reidite (ZrSiO4), nitrogen-for-oxygen substitution, dopant: N, 12.5% by PBEsol => lattice parameter a 4.764 Å, length of lattice vector c 10.51 Å, mean dopant–nearest-neighbour distance 1.738 Å, ΔV_atom/V_atom 1.623 %